Compound; Space group; System; Theory; Result
sudburyite (PdSb); P63/mmc; r2SCAN structure; DFT-PBEsol; "resistivity–mean free path product for transport along a, constant-λ approximation 10.0 ×10⁻¹⁶ Ω m²; c-axis ρ₀λ figure of merit in the constant-mean-free-path approximation 10.5 ×10⁻¹⁶ Ω m²; ρ_0λ from the directionally averaged conductivity in the constant-mean-free-path approximation 10.2 ×10⁻¹⁶ Ω m²"
Ca3Ni4Ga4; No. 217; DFT-r2SCAN optimised crystal structure; DFT-PBEsol; ρλ at constant λ 22.6 ×10⁻¹⁶ Ω m²
BaOs2P2; No. 139; DFT-r2SCAN optimised crystal structure; LAK; "resistivity–mean free path product for transport along a, constant-λ approximation 18.3 ×10⁻¹⁶ Ω m²; c-axis ρ₀λ figure of merit in the constant-mean-free-path approximation 66.9 ×10⁻¹⁶ Ω m²; ρ_0λ from the directionally averaged conductivity in the constant-mean-free-path approximation 24.1 ×10⁻¹⁶ Ω m²"
Mg2Ga5; No. 139; DFT-r2SCAN optimised crystal structure; DFT-r2SCAN; "resistivity–mean free path product for transport along a, constant-λ approximation 16.6 ×10⁻¹⁶ Ω m²; c-axis ρ₀λ figure of merit in the constant-mean-free-path approximation 29.9 ×10⁻¹⁶ Ω m²; ρ_0λ from the directionally averaged conductivity in the constant-mean-free-path approximation 19.5 ×10⁻¹⁶ Ω m²"